Calculated properties

ωB97M-V//r2SCAN+rVV10 run on α-cristobalite SiO2(101) with 4.9 single silanols per nm², reaction O-Fe(C5H5)* + H2 → O-FeH* + CpH (co-reactant's ligand exchange; following O-H* + FeCp2 → O-Fe(C5H5)* + CpH; the grafted Fe is bonded to one O and one OH of the surface), 1.63 nm² cell (remark: r2SCAN+rVV10 missed its lab check on barriers) finished: ΔE‡ (from the adsorbed state) = 1.41 eV, saddle-point energy relative to the separated reactants = 1.36 eV, energy barrier of the reverse surface reaction, from adsorbed products = 0.86 eV, E_a,overall incl. desorption (largest energy increase from any state to a later one) = 1.41 eV